Computed values

InBiLu2S6 [C2/m] was studied in G0W0 from r²SCAN, where its bandgap calculated with G0W0 equals 2.84 eV.